r2SCAN run on Ir5TiMg2B2 (P4/mbm, No. 127), neutral missing Mg atom, Mg-rich chemical potentials (remark: ends as Ti on Mg's site beside a vacancy of Ti) finished: energy of formation = 2.76 eV
r²SCAN+rVV10 shifted to the HSE06 gap run on C21H14NOP (P21, No. 4) finished: Abbe coefficient = 7.4